{"compound": "Cu2O", "space_group": "Pn-3m", "system": "Mg on Cu's site next to a vacancy of O", "method": "DFT-HSE06", "remark": "Mg_Cu–v_O(0) has rearranged away from the named sites", "complex binding energy ((Mg_Cu-V_O)⁰ formed from Mg_Cu⁰ + V_O⁰, isolated defects minus complex) [eV]": 0.37}
{"compound": "InSbSe₃", "space_group": "Pnma", "system": "(1 0 3) facet, Se termination above Sb, Se, 2 Se, Se, InSe and Sb", "method": "r2SCAN+rVV10", "surface energy [J m⁻²]": 0.30}
{"compound": "tetragonal Cr₅Si₃", "system": "(1 1 0) facet, half a layer of Si termination above 2 Cr", "method": "DFT-r2SCAN", "surface energy [J m⁻²]": 1.75}
{"compound": "Ca₂HfZrO₆", "space_group": "P2₁/c", "system": "vanadium atom occupying a Hf lattice site", "method": "DFT-HSE06", "transition level ε(1+/0) measured from the VBM [eV]": 2.14, "transition level ε(1+/0) measured down from the CBM [eV]": 3.72, "transition level ε(0/1-) measured from the VBM [eV]": 3.05, "transition level ε(0/1-) measured down from the CBM [eV]": 2.81, "transition level ε(1-/2-) measured from the VBM [eV]": 4.63, "transition level ε(1-/2-) measured down from the CBM [eV]": 1.23}